CAN-SiO₂ (365 K, 3 bar) by PBE-D3(BJ) -> energy relative to quartz 10.4 kJ/mol per T
LAU-framework GeO₂ at a temperature of 194 K and a pressure of 1 bar by PBE-D3(BJ) -> energy relative to quartz 13.6 kJ/mol per T
CAN-AlPO₄ (324 K, 1 bar) by PBE-D3(BJ) -> energy relative to quartz 10.4 kJ/mol per T
ATS-BPO₄ (400 K, 2 bar) by PBE-D3(BJ) -> energy relative to quartz 2.84 kJ/mol per T